{"formula": "bare tungsten(110)", "case": "reaction [S]* + HfCp2Me2 → Me* + [S]Hf(C5H5)2Me* (HfCp2Me2 = bis(cyclopentadienyl)dimethylhafnium) at a full inhibitor layer of butanethiol (bound by BuSH → C4H9* + S* + ½ H2; 2.7 per nm²), at a gas pressure of 10 Pa, in a 1.48 nm² simulation cell", "xc": "transition-state theory on r2SCAN+rVV10", "remark": "not checked against measurements; from a constrained structure, not a true saddle; the product can fall back, so it assumes a further step that takes 1 s; the separated products may be too high; with estimated vibrations", "log10(r_net / s⁻¹) per site at 150 °C, competing reactions neglected": -23.9, "log10(r_net / s⁻¹) per site at 250 °C, competing reactions neglected": -22.6, "log10(r_net / s⁻¹) per site at 350 °C, competing reactions neglected": -21.7}